r2SCAN+rVV10 run on NH4Te2·NH3 (P1) finished: absorption cross section per unit volume of a small sphere in water from 400 to 700 nm = 9.3 μm²/μm³, absorption cross section per unit volume of a small sphere in water from 700 to 1350 nm = 8.4 μm²/μm³
DFT-r2SCAN run on Sc6Ag5In (Cmmm) finished: absorption cross section per unit volume of a small sphere in water from 400 to 700 nm = 24 μm²/μm³, absorption cross section per unit volume of a small sphere in water from 700 to 1350 nm = 11 μm²/μm³
DFT-r2SCAN run on Pd8PtZn2 (C2/m) finished: absorption cross section per unit volume of a small sphere in water from 400 to 700 nm = 16 μm²/μm³, absorption cross section per unit volume of a small sphere in water from 700 to 1350 nm = 3.3 μm²/μm³
DFT-r2SCAN run on MgAg6Sn (P4/mmm, no. 123) finished: absorption cross section per unit volume of a small sphere in water from 400 to 700 nm = 20 μm²/μm³, absorption cross section per unit volume of a small sphere in water from 700 to 1350 nm = 2.5 μm²/μm³
DFT-r2SCAN run on SrZn6Ga4 (P-6m2, no. 187) finished: absorption cross section per unit volume of a small sphere in water from 400 to 700 nm = 7.9 μm²/μm³, absorption cross section per unit volume of a small sphere in water from 700 to 1350 nm = 2.2 μm²/μm³
DFT-r2SCAN run on Ta2MoMn (Pmma, no. 51) finished: absorption cross section per unit volume of a small sphere in water from 400 to 700 nm = 9.7 μm²/μm³, absorption cross section per unit volume of a small sphere in water from 700 to 1350 nm = 4.6 μm²/μm³
r2SCAN+rVV10 run on ScZr4Te8 (R-3m, no. 166) finished: absorption cross section per unit volume of a small sphere in water from 400 to 700 nm = 16 μm²/μm³, absorption cross section per unit volume of a small sphere in water from 700 to 1350 nm = 7.2 μm²/μm³
DFT-r2SCAN run on YSc2ZrS4 (P2/m, no. 10) finished: absorption cross section per unit volume of a small sphere in water from 400 to 700 nm = 63 μm²/μm³, absorption cross section per unit volume of a small sphere in water from 700 to 1350 nm = 2.5 μm²/μm³
DFT-r2SCAN run on SrMg9In3 (C2/m, no. 12) finished: absorption cross section per unit volume of a small sphere in water from 400 to 700 nm = 9.3 μm²/μm³, absorption cross section per unit volume of a small sphere in water from 700 to 1350 nm = 2.4 μm²/μm³
DFT-r2SCAN run on Hf2TiC3 (Pnma) finished: absorption cross section per unit volume of a small sphere in water from 400 to 700 nm = 14 μm²/μm³, absorption cross section per unit volume of a small sphere in water from 700 to 1350 nm = 6.5 μm²/μm³
DFT-r2SCAN run on Rh2PdAl8 (P-1, no. 2) finished: absorption cross section per unit volume of a small sphere in water from 400 to 700 nm = 15 μm²/μm³, absorption cross section per unit volume of a small sphere in water from 700 to 1350 nm = 5.7 μm²/μm³
DFT-r2SCAN run on B2 ScCu (Pm-3m, no. 221) finished: absorption cross section per unit volume of a small sphere in water from 400 to 700 nm = 27 μm²/μm³, absorption cross section per unit volume of a small sphere in water from 700 to 1350 nm = 9.1 μm²/μm³
DFT-r2SCAN run on La4PtAg3 (Pmm2) finished: absorption cross section per unit volume of a small sphere in water from 400 to 700 nm = 27 μm²/μm³, absorption cross section per unit volume of a small sphere in water from 700 to 1350 nm = 6.3 μm²/μm³
DFT-r2SCAN run on MgPd2Al2 (P4/mbm, no. 127) finished: absorption cross section per unit volume of a small sphere in water from 400 to 700 nm = 14 μm²/μm³, absorption cross section per unit volume of a small sphere in water from 700 to 1350 nm = 6.4 μm²/μm³
DFT-r2SCAN run on Ni3TiTe4 (P-43m, no. 215) finished: absorption cross section per unit volume of a small sphere in water from 400 to 700 nm = 18 μm²/μm³, absorption cross section per unit volume of a small sphere in water from 700 to 1350 nm = 12 μm²/μm³
DFT-r2SCAN run on Sr2Rh2As (C2/c, no. 15) finished: absorption cross section per unit volume of a small sphere in water from 400 to 700 nm = 19 μm²/μm³, absorption cross section per unit volume of a small sphere in water from 700 to 1350 nm = 4.3 μm²/μm³
DFT-r2SCAN run on Sr3Ni2Ge4 (C2/m, no. 12) finished: absorption cross section per unit volume of a small sphere in water from 400 to 700 nm = 19 μm²/μm³, absorption cross section per unit volume of a small sphere in water from 700 to 1350 nm = 6.4 μm²/μm³
r2SCAN+rVV10 run on Ta2CSeS (P3m1, no. 156) finished: absorption cross section per unit volume of a small sphere in water from 400 to 700 nm = 15 μm²/μm³, absorption cross section per unit volume of a small sphere in water from 700 to 1350 nm = 6.9 μm²/μm³
DFT-r2SCAN run on La5Ag (P4/mmm) finished: absorption cross section per unit volume of a small sphere in water from 400 to 700 nm = 17 μm²/μm³, absorption cross section per unit volume of a small sphere in water from 700 to 1350 nm = 4.3 μm²/μm³
DFT-r2SCAN run on Ba2Ag3InSn4 (P-4m2, no. 115) finished: absorption cross section per unit volume of a small sphere in water from 400 to 700 nm = 16 μm²/μm³, absorption cross section per unit volume of a small sphere in water from 700 to 1350 nm = 7.8 μm²/μm³
DFT-r2SCAN run on SmIrIn2 (Cmcm, no. 63) finished: absorption cross section per unit volume of a small sphere in water from 400 to 700 nm = 14 μm²/μm³, absorption cross section per unit volume of a small sphere in water from 700 to 1350 nm = 6.3 μm²/μm³
DFT-r2SCAN run on V4Sn2CN (P-3m1, no. 164) finished: absorption cross section per unit volume of a small sphere in water from 400 to 700 nm = 14 μm²/μm³, absorption cross section per unit volume of a small sphere in water from 700 to 1350 nm = 5.4 μm²/μm³
DFT-r2SCAN run on Zr2Pd9Au (P4/mmm) finished: absorption cross section per unit volume of a small sphere in water from 400 to 700 nm = 10 μm²/μm³, absorption cross section per unit volume of a small sphere in water from 700 to 1350 nm = 4.3 μm²/μm³
DFT-r2SCAN run on La2Al3Si (Pmm2) finished: absorption cross section per unit volume of a small sphere in water from 400 to 700 nm = 15 μm²/μm³, absorption cross section per unit volume of a small sphere in water from 700 to 1350 nm = 4.1 μm²/μm³
DFT-r2SCAN run on Ag7Au2 (P-31m) finished: absorption cross section per unit volume of a small sphere in water from 400 to 700 nm = 50 μm²/μm³, absorption cross section per unit volume of a small sphere in water from 700 to 1350 nm = 0.59 μm²/μm³
DFT-r2SCAN run on Rh5Zn6 (Immm, no. 71) finished: absorption cross section per unit volume of a small sphere in water from 400 to 700 nm = 21 μm²/μm³, absorption cross section per unit volume of a small sphere in water from 700 to 1350 nm = 5.6 μm²/μm³
DFT-r2SCAN run on Ca3Ni2Ge4 (C2/m, no. 12) finished: absorption cross section per unit volume of a small sphere in water from 400 to 700 nm = 17 μm²/μm³, absorption cross section per unit volume of a small sphere in water from 700 to 1350 nm = 6.5 μm²/μm³
DFT-r2SCAN run on C15 Laves phase BaPd2 (Fd-3m) finished: absorption cross section per unit volume of a small sphere in water from 400 to 700 nm = 14 μm²/μm³, absorption cross section per unit volume of a small sphere in water from 700 to 1350 nm = 3.4 μm²/μm³
DFT-r2SCAN run on BaZnIn3 (I-4m2) finished: absorption cross section per unit volume of a small sphere in water from 400 to 700 nm = 13 μm²/μm³, absorption cross section per unit volume of a small sphere in water from 700 to 1350 nm = 5.8 μm²/μm³
DFT-r2SCAN run on Hf2MoIr (Fm-3m, no. 225) finished: absorption cross section per unit volume of a small sphere in water from 400 to 700 nm = 10 μm²/μm³, absorption cross section per unit volume of a small sphere in water from 700 to 1350 nm = 6.2 μm²/μm³
DFT-r2SCAN run on Mg2Ni3In2 (R3m, no. 160) finished: absorption cross section per unit volume of a small sphere in water from 400 to 700 nm = 22 μm²/μm³, absorption cross section per unit volume of a small sphere in water from 700 to 1350 nm = 4.9 μm²/μm³
DFT-r2SCAN run on Lu2OsPd (P4/mmm, no. 123) finished: absorption cross section per unit volume of a small sphere in water from 400 to 700 nm = 18 μm²/μm³, absorption cross section per unit volume of a small sphere in water from 700 to 1350 nm = 5.5 μm²/μm³